| formula | symmetry | system | functional | remark | result |
|---|---|---|---|---|---|
| wurtzite GaN | P63mc | Ca on Ga's site next to F on N's site, charge 0, spin 1/2, about C1 symmetry, nucleus: N with 4 Ga at 1.93 to 1.95 Å, 4.84 Å from the atom with the most spin | r²SCAN on HSE06 geometries | this charge is never the stable one; in a test radical the isotropic part was over 25% off the all-electron value | a_iso(¹⁴N) 5.75 MHz; ¹⁴N dipolar HFCC A_dip (A∥ = A_iso + 2A_dip) 0.55 MHz |
| the reaction Si3H8* → SiH3SiHSiH3* + H* on Si-terminated tetragonal MoSi2(112) precovered with 14.5 F per nm² | - | 1.24 nm² cell | RPBE//rev-vdW-DF2 | the surface itself rearranges; the layer rearranges into a lower form than its reference; the layer has a lower arrangement that the search missed; counts from the reactant's rearranged layer; may include a further rebuilding of the surface; the reactant is unbound in this method, so this means little | transition-state energy relative to the adsorbed reactant 1.68 eV |
| the reaction Al(MeCp)I2* → Al(MeCp)I* + I* on Al-terminated D023-ZrAl3(110) | - | - | rev-vdW-DF2 | this method missed its lab check | transition-state energy relative to the adsorbed reactant 0.12 eV; saddle-point energy with respect to the gaseous reactant -2.39 eV |
| amorphous mixed oxide of indium, gallium and zinc in the atomic proportions 5:1:3 | - | In atom (bonded to 6 O; 3.90 Å from the defect) at an O vacancy holding two H (charge 0; as two H on metals; the missing O was bonded to 2 In and 2 Zn; nearest metals In at 2.1 Å, Zn at 2.3 Å, In at 2.4 Å, Zn at 2.6 Å and Zn at 3.7 Å) | LAK on r²SCAN geometries | such values missed their lab check, which had only other elements; a learned potential made the glass | ¹¹⁵In nuclear quadrupole coupling constant (C_Q) 215 MHz |
| Ru(0001)-(2×2)-O (hcp hollow, 1/4 ML) | - | band of the C-H stretch of CH2 bonded to C and two Ru (the higher in wavenumber of 2 such; one mode per cell) at the reacting site after the step ZnEt2 → ZnEt* + Et*, cell area 1.0 nm² | GGA-PBEsol | such values missed their lab check in r2SCAN+rVV10; the product may have lower forms | wave number (harmonic) 2957 cm-1 |
| 2nd intermediate of water cleaving the Si–O bond of Si(OSiH3)(OH)2–OH (cluster model, SiO2) in aqueous solution | - | 3 further explicit waters, in pure water, associative path; at this point: adduct | ωB97M-V/SMD//B3LYP-D4 | - | WBI of the Si–O bond to the leaving group 0.64; partial charge on the central Si from IAO population analysis 1.86 e; IAO atomic charge on the departing O atom -0.88 e |
| m-HfO2 | - | Va_O-W_Hf complex, O site with 4 Hf ligands, mean bond length 2.20 Å, net spin moment 2 μB when the charge is +2 and 1 μB when it is +1, metastable geometry at charge +2 | DD-r²SCAN | the host also self-traps holes; such barriers missed their lab check, and real ones can be far lower | classical hole capture barrier at charge +1 from the configuration coordinate diagram 1.73 eV; Marcus barrier for valence-band hole capture by the +1 charge state 1.38 eV |
| amorphous indium-zinc oxide (2:1 In:Zn) | - | In atom (bonded to 6 O; 2.81 Å from the defect) at an O vacancy with one H 3.8 Å away (charge -1; as H on metal; the missing O was bonded to 3 In and 1 Zn; the metals nearest to the vacant site are Zn at 1.8 Å, In at 1.8 Å, In at 2.2 Å, Zn at 2.9 Å and In at 3.2 Å) | r2SCAN meta-GGA | not checked against measurements; a learned potential made the glass; it may ionize in a larger cell; metals trap two of the electrons, and in HSE06 such forms are almost never as stable as charge +1; without the cell's charged background, about 0.2 eV higher per unit of positive charge; with the core hole its sign may differ | In 1s XPS binding energy shift (initial-state approximation) referenced to the mean of all In sites in the defect-free film -0.01 eV; ΔE_B(In 1s, initial state) with respect to the same site in the defect-free cell 0.02 eV |
| Ti(NH2)3Cl + NH3 → Ti(NH2)4 + HCl (gas-phase protonolysis) | - | - | ωB97X-D3(BJ) | - | r(Ti–Cl) of the reacting bond in the first reactant 2.24 angstrom; Mayer bond order (MBO) of the reactive Ti–Cl bond in the first reactant 0.98; Hirshfeld partial charge on the Ti atom of the first reactant 0.54 e; length of the reacting H–N bond in the second reactant 1.01 angstrom; Mayer bond order of the reacting H-N bond in the second reactant 1.00 |
| initially bare Mo(100), after adsorbing 10.1 Br per nm² | - | reaction Br(g) → Br(surface), 0.79 nm² cell | RPBE//r²SCAN+rVV10 | r2SCAN+rVV10 missed its lab check; r2SCAN+rVV10's magnetism here may be an artefact | mean energy change of the reaction on going from zero to this coverage -2.91 eV |
| amorphous mixed oxide of indium, gallium and zinc in the atomic proportions 2:1:3 | - | H atom (neighbours Ga at 1.55 Å (which has 3 O), Zn at 1.98 Å (4 O); nearest O at 2.41 and 2.62 Å) at an O vacancy with one H 2.1 Å away (charge 0; as H on metal; the missing O was bonded to 2 In, 1 Ga and 1 Zn; the metals nearest to the vacant site are In at 1.7 Å, In at 1.8 Å, Ga at 2.5 Å, Zn at 2.6 Å and Zn at 3.2 Å) | HSE06 on r²SCAN geometries | a learned potential made the glass; this form is never the stable one in HSE06 | s-orbital spin population in the atom's PAW sphere 0.009 electrons |
| N2H4* → NH2NH* + H* on Ir(211) precovered with 1.8 CH2CHCH2/nm² | - | surface cell area 1.09 nm² | optB88-vdW//rev-vdW-DF2 | not checked against measurements | reaction energy with each species adsorbed separately -0.71 eV |